compound	symmetry	system	method	remark	result
(-211) twin plane in monoclinic HfO₂	-	-	r²SCAN	not checked against measurements	work of separation into two free surfaces 1.65 J m⁻²
hexagonal La2O3	P-3m1	interstitial H next to interstitial H, charge -1, spin 1/2, about C2 symmetry	HSE06	this charge is never the stable one	integrated spin density summed over all H sites 0.66 electrons; integrated spin density summed over all La sites 0.00 electrons; integrated spin density summed over all O sites 0.34 electrons
InGaZnO₄ in a low-density amorphous state at 4.75 g/cm³	-	H atom (of a hydroxyl; nearest O at 0.980 and 1.85 Å; its O has Zn at 2.03 Å (which has 4 O), Zn at 2.09 Å (4 O), In at 2.15 Å (5 O)) at interstitial H (charge +1; as a hydroxyl; nearest metals Zn at 2.4 Å, In at 2.5 Å, Zn at 2.8 Å, Zn at 2.9 Å and Ga at 3.2 Å)	LAK on r2SCAN geometries	such values missed their lab check, which had only other elements; a learned potential made the glass; includes a lasting rearrangement of the glass	electric quadrupole coupling constant C_Q of the ²H nucleus 0.249 MHz; ηQ 0.07
interstitial H in amorphous In-Ga oxide (In:Ga = 3:1)	-	180-atom sample no. 1	HSE06 + transition-state theory with r2SCAN prefactors	a learned potential made the glass; the activation energy is too high, to judge by measurements	activation energy of the defect diffusion coefficient, charge +1, 100–400 °C 1.23 eV; lg(D0 / cm² s⁻¹), charge state +1, Arrhenius fit over 100–400 °C -1.4
RuO4 adsorbed on bare monoclinic ZrO2(-111)	-	coverage 0.75 per nm², intact	rev-vdW-DF2//r2SCAN+rVV10	not checked against measurements	adsorption energy, defined as E(adsorbate/surface) − E(surface) − E(free adsorbate) -1.01 eV
rutile TiO2 with 2 Sc for Ti and 1 O vacancy in 16 formula units	-	lowest arrangement found, stress-free, space group P1, the ideal rutile cell's axes a ≤ b, single domain at 0 K and fixed strain	LDA	the same calculation in r2SCAN+rVV10 missed its lab check; the rutile cell can't hold a distortion that may lower it; a very soft mode makes the permittivity uncertain along one axis; the cell is polar, so this may be a frozen ferroelectric's response; undoped rutile TiO2 comes out much too soft	lowest principal static dielectric constant 49.1; second-largest eigenvalue of the total (electronic + ionic) dielectric tensor 87.9; maximum principal static relative permittivity 427
a-In–Ga–Zn–O with cation ratio In:Ga:Zn = 4:2:3	-	O atom (bonded to 2 In, 1 Ga and 1 Zn; 2.60 Å from the defect) at interstitial H (charge -1; as H on metal; nearest metals In at 1.8 Å, Zn at 1.8 Å, Ga at 2.8 Å, In at 2.9 Å and Zn at 3.0 Å)	LAK on r2SCAN geometries	such values missed their lab check; a learned potential made the glass; usually not the lowest form at this charge	C_Q (e²qQ/h) of ¹⁷O 2.50 MHz
SiHBr₂* on Mo(111)	-	-	rev-vdW-DF2	this method missed its lab check; some starts fell apart, so it may be short-lived	E_form (ref. HBr(g), SiH₄(g), H₂(g)) -4.12 eV
the reaction CH3C(C)C(CH3)O* → CH3C(C)C(CH2)O* + H* on Ru(0001)	-	-	rev-vdW-DF2	this method missed its lab check	activation energy from the adsorbed reactant 0.55 eV
a (101) superlattice of rutile TiO2 and GeO2	-	2 and 1 cation planes in turn, stress-free, space group P21/c	HSE06 on r2SCAN+rVV10 geometries	not checked against measurements	computed energy gap 3.65 eV
clean Cu(111)	-	N atom (bonded to H and 2 C) of intact adsorbed imidazole, surface coverage 1.14 nm⁻²	r2SCAN ΔSCF on r2SCAN+rVV10 geometries	not checked against measurements; the hole is probably overscreened in this small cell; a charge-transfer final state, so the main line may lie higher	core-level N 1s binding-energy shift (relative to N bonded to H and 2 C in gaseous imidazole, after adding the adsorbate-free surface's work function) -0.12 eV; final-state (screening) part of the N 1s shift (relative to N bonded to H and 2 C in gaseous imidazole, after adding the adsorbate-free surface's work function) -2.23 eV
gaseous In(O)Me⁺	-	doublet, cation of: methyloxoindium	ωB97X-D3(BJ)	-	zero-point vibrational energy (ZPVE) 1.024 eV; harmonic wavenumber of the lowest-frequency vibration 133 1/cm; largest harmonic wavenumber 3206 1/cm
Mn substituting for Al at the Σ3 (112)[1-10] symmetric tilt grain boundary in CsCl-type RuAl	-	1.15 solute atoms per nm²	LDA + Landauer transport	the same calculation in r2SCAN missed its lab check on pure metals' clean boundaries; what a magnetic solute adds depends strongly on the functional; the functionals differ on the solute's moment; may not be converged	spin-up channel area-specific resistance 1.61 fΩ m²; spin-down RA product 1.38 fΩ m²
aqueous cleavage of the Si-O bond of SiF2-O in the ring SiF2O(SiH2O)3 (a cluster model of SiO2) by water (helped by H3PO4)	-	associative pathway, 3 additional explicit waters, etchant concentration 1 mol/L	ωB97M-V/SMD//B3LYP-D4	this method missed its lab check	free energy of the product complex with respect to the isolated reactants at 25 °C 31.0 kJ mol⁻¹
P substituting for Si at the (131) twin boundary in C54 TiSi2	-	most stable site, one solute atom per 0.73 nm², with a the shortest axis and c the longest	r²SCAN	-	shortest P-Ti distance from the solute 2.50 Å; shortest P-Si distance from the solute 2.51 Å; Bader charge of the P solute -1.32 e; Voronoi cell volume of the P solute 13.7 Å^3
F–Ar pair (neutral atoms, isolated)	-	lowest state found, E(AB) − E(A) − E(B)	scalar-relativistic PBE0	not checked against measurements	interaction potential at an internuclear distance of 1.4 Å 5.883 eV; interaction potential at an internuclear distance of 1.5 Å 3.912 eV; interaction potential at an internuclear distance of 1.6 Å 2.531 eV; interaction potential at an internuclear distance of 1.8 Å 0.964 eV; interaction potential at an internuclear distance of 2 Å 0.313 eV; interaction potential at an internuclear distance of 2.2 Å 0.073 eV
CH₂CO* → CH₂* + CO* on Ir(211)	-	-	rev-vdW-DF2	not checked against measurements	reaction energy with each species adsorbed separately -1.27 eV
a-In–Ga–Zn–O with cation ratio In:Ga:Zn = 2:1:1	-	In atom (bonded to 6 O and 1 H; to 6 O without the defect; 2.44 Å from the defect) at interstitial H (charge -1; as H on metal; nearest metals Zn at 1.6 Å, In at 2.0 Å, In at 2.4 Å, Zn at 2.8 Å and Ga at 3.7 Å)	HSE06 on r2SCAN geometries	such values missed their lab check, which had only other elements; a learned potential made the glass; usually not the lowest form at this charge; includes a lasting rearrangement of the glass	C_Q(¹¹⁵In) 221 MHz
amorphous GaZnO_x (Ga/Zn = 1/1)	-	H atom (of a hydroxyl; nearest O at 1.001 and 1.71 Å; its O has Ga at 1.88 Å (which has 4 O), Zn at 2.07 Å (5 O), Zn at 2.27 Å (5 O)) at interstitial H (charge +1; as a hydroxyl; nearest metals Ga at 2.2 Å, Zn at 2.4 Å, Zn at 2.5 Å, Zn at 2.6 Å and Ga at 2.7 Å)	r²SCAN	such values missed their lab check, which had only other elements; a learned potential made the glass	electric quadrupole coupling constant C_Q of the ²H nucleus 0.191 MHz; ηQ 0.10
diamond cubic silicon	-	Re_Si defect, spin magnetic moments of 2 and 1 μB in charge states +1 and 0, respectively	DD-r2SCAN	such values missed their lab check	classical (Franck-Condon) emission energy for radiative electron capture at charge +1 1.05 eV; E_opt (vertical), hole photoionization to the valence band from charge +1 0.10 eV
gas-phase reaction GaMe2(NiPr2) → GaHMe2 + iPrN=CMe2	-	-	PBE0-D3(BJ)	-	magnitude of the imaginary vibrational frequency at the first-order saddle point 623 1/cm; transition-state C-H bond length (bond being broken) 1.681 Å; transition-state Ga-N bond length (bond being broken) 2.069 Å; length of the incipient Ga-H bond at the first-order saddle point 1.691 Å
H-terminated Si₀.₅Ge₀.₅(100)-(2×1) (one H per dimer atom)	-	reaction Si-H* + BuSH → Si-SBu* + H2 (BuSH = butanethiol), simulation cell cross-section 1.22 nm²	optB88-vdW//r2SCAN+rVV10	r2SCAN+rVV10 missed its lab check on barriers; one random arrangement of the alloy	Ea from the adsorbed state 1.53 eV; apparent activation energy relative to the separated reactants 1.02 eV
gaseous Rh	-	name: rhodium atom	ωB97M-V//ωB97X-D3(BJ)	not checked against measurements; a ground state's spin is unsure; an atom's spin-orbit lowering may be too small	adiabatic ionization energy (AIE) 7.11 eV
N_O-H complex near the amorphous Al₂O₃/bixbyite In₂O₃(001) interface	-	2.5 Å away from interface 1, within the bixbyite In₂O₃	r²SCAN	one site in one model; the passivant doesn't stay bonded at the defect; its depth differs with its charge; the same calculation in HSE06 missed its lab check	ε(+4/+1) above EV of bixbyite In₂O₃ 0.32 eV; ε(+1/0) above EV of bixbyite In₂O₃ 0.54 eV
m-WO₃(001), clean surface	-	etch step CH3F(g) → CH3 (on 1 O) + F (on 1 W) (CH3F breaking its C-F bond), 1.08 nm^2 surface supercell	RPBE//r2SCAN+rVV10	not checked against measurements	intrinsic activation energy (relative to the adsorbed reactant) 1.95 eV; ETS relative to the separated reactants 1.96 eV; activation energy of the reverse reaction 1.74 eV
solid Al2(OSiMe3)2H4	-	C2/c molecular crystal with 2 formula units in the primitive unit cell	rev-vdW-DF2	-	d_avg(Al–O) 1.875 Å; intermolecular d_min(Si···H) 2.99 Å; minimum intermolecular H–H distance 2.28 Å; intermolecular d_min(O···H) 2.59 Å; minimum intermolecular Al–Al distance 2.76 Å
gaseous MoCp(NO)	-	name: (cyclopentadienyl)(nitrosyl)molybdenum	ωB97M-V//ωB97X-D3(BJ)	a ground state's spin is unsure; spin-contaminated	energy of the optimised cation relative to the vertically ionised molecule -0.23 eV; energy change of the anion on relaxation from the neutral geometry -0.23 eV
a 2-atom Au cluster on bare θ-TaN(0001), ending in Ta	-	lowest form found, unreacted with the surface	RPBE	the same calculation in r2SCAN+rVV10 missed its lab check	energy released per atom when isolated adatoms aggregate into the cluster (positive if exothermic) -0.07 eV; E_(N−1) + E1 − EN (adsorbed clusters and isolated adatom) -0.14 eV; formation energy per atom relative to the bulk metal -1.09 eV; mean adsorption energy per atom relative to free atoms (positive = exothermic) 3.55 eV
gaseous Co(PF3)2	-	name: bis(trifluorophosphine)cobalt	r2SCAN-D4//ωB97X-D3(BJ)	not checked against measurements; a ground state's spin is unsure	EA (adiabatic) 1.69 eV; VDE (anion) 2.25 eV
gaseous AsI2	-	name: arsenic diiodide	r2SCAN-D4//ωB97X-D3(BJ)	not checked against measurements; a ground state's spin is unsure	EA (adiabatic) 1.93 eV
polar orthorhombic (Pca21) Hf₀.₅Zr₀.₅O₂ with In on 12.5% of the cation sites and compensating vacancies on 3.12% of the O sites	-	fully relaxed Hf₁₄Zr₁₄In₄O₆₂ supercell, one special quasi-random structure	LDA	not checked against measurements; the polar phase is strongly distorted	bulk modulus (Voigt–Reuss–Hill average) 221 GPa; Hill shear modulus, GH 86 GPa
α-cristobalite SiO2(101) with 4.9 single silanols per nm²	-	band of the O-H stretch of OH bonded to Hf and Si (one mode per cell) at the reacting site before the step Hf-O-H* + HfCl4 → Hf-O-HfCl3* + HCl (earlier: HfCl4 binds at O-H and loses Cl as HCl, then H2O replaces the grafted group's Cl with OH, releasing HCl (three times)), 1.6 nm² cell	rev-vdW-DF2	such values missed their lab check in r2SCAN+rVV10	harmonic normal-mode frequency 3574 1/cm